Simulation summary

* Ge2CO2 (I-4m2), sheet, 2 layers: r²SCAN+D3(BJ) theoretical min. direct gap 2.115 eV
* rock-salt calcium monotelluride (No. 225), (110) surface plane, 15.6 Å film: DFT-LDA surface energy σ 0.8 J m⁻²